Computed values

When Ni6PtSb [Fm-3m] is calculated with DFT (PBEsol), the D_calc is 11.58 g/cm3, the E_hull (compound itself excluded from the hull) is 3 meV/atom and the total DOS at the Fermi energy is 1.32 per eV per atom.